Formula & Symmetry & System & Method & Remark & Result & expt. \\
\hline
La2HfTiO7 & Imma & - & DFT (PBE) & doubtful & hole mass (harmonic mean over directions) 0.670 m_e & - \\
orthorhombic Nb2AsP (010) surface & Imm2 & 3.4 Å film & SevenNet-l3i5 (machine-learned potential) & - & surface energy 1.66 J/m2 & - \\
wurtzite SiGe & - & - & DFT (PBE) & - & lattice constant a 3.944 Å; lattice constant c 6.510 Å; density 3.815 g/cm³; mean distance to the nearest neighbour 2.420 Å; shortest distance between two atoms other than H 2.420 Å & - \\
Al4P3As & R3m & S substituting for P (site 2 of 3), 1 in 12 & DFT (LDA) & doubtful: it includes the strain energy of another functional's geometry & substitution energy -0.07 eV & - \\
tetragonal Pd2CaSi2 & I4/mmm & Ge replacing Si, 1 in 10 & DFT (PBEsol) & - & substitution energy 0.25 eV & - \\
orthorhombic stannous sulfide (010) surface & Pnma & 8.0 Å film & hybrid DFT (HSE06) & - & electron affinity 3.80 eV & SnS (Pnma): electron affinity = 3.65 eV (single crystal, 300 K, XPS and IPES) \\
orthorhombic Pt3RbCsS4 (110) surface & Fmm2 & 5.5 Å film & DFT (PBEsol) & - & surface energy 0.80 J/m2 & - \\
KAgBr2 & P-3m1 & - & DFT (PBEsol) & - & lowest optical phonon at the zone centre (negative if imaginary) 64.30 cm⁻¹ & - \\
Hf2Nb2C2PN & I4/mmm & F substituting for N, 1 in 4 & DFT (r2SCAN) & - & density of states within about 0.4 eV of the Fermi level 0.411 states/eV per atom & - \\
trigonal ZnCdTe2 & P3m1 & - & DFT (PBE) & - & formation energy -0.35 eV/atom & - \\
half-Heusler HfPdSn & F-43m & neutral Sn vacancy, 24-atom cell, from the pure elements & DFT (r2SCAN) & - & formation energy 4.30 eV & - \\
trigonal Ga3InSe3S & P3m1 & Pb replacing In, 1 in 4 & vdW-DF & doubtful: it includes the strain energy of another functional's geometry & substitution energy 1.37 eV & - \\
trigonal CaSbAsO6 & P312 & - & DFT (PBEsol) & - & formation energy -1.89 eV/atom & - \\
monoclinic Al9NbTa2 & C2/m & neutral missing Al atom (site 2 of 4), 24-atom cell, from the pure elements & MS2 & doubtful: it includes the strain energy of another functional's geometry & formation energy 2.76 eV & - \\
tetragonal Pb3STe2 & I4/mmm & - & MACE-MPA-0 (machine-learned potential) & - & shear modulus (Hill average) 19.72 GPa; Young's modulus (Hill average) 50.50 GPa; elastic constant C11 62.98 GPa; elastic constant C12 36.27 GPa; elastic constant C13 14.13 GPa; elastic constant C33 90.49 GPa & - \\
YAl2N3 & Cmc21 & (110) surface, 10.0 Å film & HSE06@PBE & - & ionization energy 4.56 eV & - \\